Computed values

When an individual W ad-atom on W(110) whose topmost layer has one in four atoms replaced by Cu is calculated with r2SCAN+rVV10 (remark: the added element's arrangement is assumed), the adatom–surface-atom exchange energy is -1.959 eV. When a single ruthenium adatom on Cu(111) whose surface layer is a quarter Mo is calculated with DFT-PBEsol (remark: the adatom is metastable, as it's lower once it enters or rearranges the surface; the added element's arrangement is assumed), the adatom–surface-atom exchange energy is -1.393 eV.